DFT results

Ti5Al3N in P63/mcm was studied in r2SCAN meta-GGA, where its E_p,mid/E_p,max of the three principal plasma energies equals 0.55, its flat-surface absorptance averaged over the solar spectrum equals 44 %, its luminous transmittance in daylight (10 nm film) equals 27 %, its localized surface plasmon resonance quality factor −ε_1/ε_2 at 633 nm equals 0.17, its reflectance R at λ = 633 nm equals 58 % and its reflectance contrast between polarisations at 633 nm equals 3 points.

Within r2SCAN meta-GGA, Bi2Ga2Te5 in P-3m1 is found to have an E_p,mid/E_p,max of the three principal plasma energies of 1, a flat-surface absorptance averaged over the solar spectrum of 39 %, a luminous transmittance in daylight (10 nm film) of 14 %, a localized surface plasmon resonance quality factor −ε_1/ε_2 at 633 nm of 0.00, a reflectance R at λ = 633 nm of 58 % and a reflectance contrast between polarisations at 633 nm of 4 points.

C3Mo2Sm2 in C2/m was studied in r2SCAN meta-GGA, where its E_p,mid/E_p,max of the three principal plasma energies equals 0.98, its flat-surface absorptance averaged over the solar spectrum equals 53 %, its luminous transmittance in daylight (200 nm film) equals 0.00 %, its localized surface plasmon resonance quality factor −ε_1/ε_2 at 555 nm equals 0.00, its reflectance R at λ = 555 nm equals 42 % and its reflectance contrast between polarisations at 555 nm equals 7 points.

OTi2Zr in Cmmm was studied in r2SCAN meta-GGA, where its E_p,mid/E_p,max of the three principal plasma energies equals 0.88, its flat-surface absorptance averaged over the solar spectrum equals 43 %, its luminous transmittance in daylight (10 nm film) equals 19 %, its localized surface plasmon resonance quality factor −ε_1/ε_2 at 633 nm equals 0.01, its reflectance R at λ = 633 nm equals 58 % and its reflectance contrast between polarisations at 633 nm equals 6 points.

ordered CaMg0.5Zn0.5 in Cmcm was studied in r2SCAN meta-GGA, where its E_p,mid/E_p,max of the three principal plasma energies equals 0.88, its flat-surface absorptance averaged over the solar spectrum equals 25 %, its luminous transmittance in daylight (200 nm film) equals 0.00 %, its localized surface plasmon resonance quality factor −ε_1/ε_2 at 555 nm equals 1.21, its reflectance R at λ = 555 nm equals 69 % and its reflectance contrast between polarisations at 555 nm equals 19 points.

Pt3Te2 in Cmcm was studied in r2SCAN meta-GGA, where its E_p,mid/E_p,max of the three principal plasma energies equals 0.95, its flat-surface absorptance averaged over the solar spectrum equals 37 %, its luminous transmittance in daylight (10 nm film) equals 24 %, its localized surface plasmon resonance quality factor −ε_1/ε_2 at 633 nm equals 0.37, its reflectance R at λ = 633 nm equals 63 % and its reflectance contrast between polarisations at 633 nm equals 10 points.

In5Rh2 in P63/mmc was studied in r2SCAN meta-GGA, where its E_p,mid/E_p,max of the three principal plasma energies equals 1, its flat-surface absorptance averaged over the solar spectrum equals 44 %, its localized surface plasmon resonance quality factor −ε_1/ε_2 at 1064 nm equals 0.00, its reflectance R at λ = 1064 nm equals 59 % and its reflectance contrast between polarisations at 1064 nm equals 5 points.

Within r2SCAN meta-GGA, CuNi2Zr2 in Immm is found to have an E_p,mid/E_p,max of the three principal plasma energies of 0.66, a flat-surface absorptance averaged over the solar spectrum of 39 %, a luminous transmittance in daylight (200 nm film) of 0.00 %, a localized surface plasmon resonance quality factor −ε_1/ε_2 at 555 nm of 0.04, a reflectance R at λ = 555 nm of 55 % and a reflectance contrast between polarisations at 555 nm of 9 points.